DFT results

We ran r2SCAN on Th2Zn17-type Co17Th2 and found that its Th 6d orbital occupancy per atom is 3.2, its DOS-weighted average of E − EF over occupied Th 6d states is -3.04 eV, its Th 5f orbital occupancy per atom is 0.7, its DOS-weighted average of E − EF over occupied Th 5f states is -1.82 eV, its Co 3d orbital occupancy per atom is 7.8 and its DOS-weighted average of E − EF over occupied Co 3d states is -2.69 eV.

We ran r2SCAN on Ca2Rh3PdSn4 (space group P-4m2) and found that its width of the hyperbolic region is 0.00 eV and its mean imaginary part of the interband dielectric function from 800 to 2500 nm is 40.

We ran r2SCAN on CsRb2YF6 (space group C2/m) and found that its avg. Bader vol. (Cs) is 36.8 Å^3, its avg. Bader vol. (Rb) is 28.4 Å^3, its avg. Bader vol. (Y) is 12.3 Å^3 and its avg. Bader vol. (F) is 19.0 Å^3.

We ran r²SCAN+U on CuFeO5RaY (space group P4mm) and found that its absolute local spin moment on Cu including SOC is 0.58 μ_B and its absolute local spin moment on Fe including SOC is 3.71 μ_B.

We ran r2SCAN on F7Tl3Zr (space group R3m) and found that its ∂Eg/∂p is -63.3 meV/GPa, its calculated volumetric deformation potential of the energy gap is 2.00 eV, its calculated logarithmic volume derivative of the minimum direct bandgap is 0.98 eV and its bulk modulus B is 31.6 GPa.

We ran r²SCAN+rVV10 on CsGdTe3Zn (space group Cmcm) and found that its electric field gradient Vzz at Cs is 3.23 ×10²¹ V/m², its Cs-site field-gradient asymmetry parameter is 0.46, its absolute value of the nuclear quadrupole coupling constant of cesium is 0.268 MHz, its frequency of the uppermost Cs NQR line is 0.056 MHz, its electric field gradient Vzz at Gd is 5.21 ×10²¹ V/m² and its Gd-site field-gradient asymmetry parameter is 0.22.

We ran r²SCAN+rVV10 on As4Ba3Zn2 (space group C2/m) and found that its elastic stiffness C44 is 36.3 GPa, its elastic stiffness C55 is 30.9 GPa, its elastic stiffness C66 is 26.0 GPa, its elastic stiffness C15 is 5.4 GPa, its elastic stiffness C25 is 2.0 GPa and its elastic stiffness C35 is 4.3 GPa.

When ZrNbMn (space group I4mm) is calculated with r2SCAN, the ρλ product along the least favorable axis is 28.1 ×10⁻¹⁶ Ω m² and the current spin polarisation P is 20 %.